DFT results

Calculations on the (11-20) face of Al2In2N3P in No. 156 (8.5 Å film) with PBEsol yield an ionization potential of 4.61 eV.